DFT results

With r2SCAN with HSE06 band edges, we obtain for silicon substituting for phosphorus in β-zinc diphosphide (space group P2_1/c) (4e site (0.08, 0.74, 0.89)) an acceptor ionization energy (0/1-) of 0.93 eV and an acceptor level (0/1-) below E_c of 0.52 eV.
With r2SCAN with HSE06 band edges, we obtain for lithium substituting for strontium in SrLaInO4 (space group Pca2_1) (remark: further charges may be stable) an acceptor ionization energy (0/1-) of 0.93 eV and an acceptor level (0/1-) below E_c of 3.38 eV.